Crystal & Symmetry & Method & Vibrational Helmholtz energy A$_{vib}$ at 50 K [meV atom⁻¹] & Vibrational Helmholtz energy A$_{vib}$ at 100 K [meV atom⁻¹] & Vibrational Helmholtz energy A$_{vib}$ at 200 K [meV atom⁻¹] & Vibrational Helmholtz energy A$_{vib}$ at 298 K [meV atom⁻¹] & Vibrational Helmholtz energy A$_{vib}$ at 600 K [meV atom⁻¹] & Vibrational Helmholtz energy A$_{vib}$ at 1000 K [meV atom⁻¹] \\
\hline
BaNiNpO6 & C2 & r²SCAN+U & 58 & 55 & 43 & 22 & -78 & -268 \\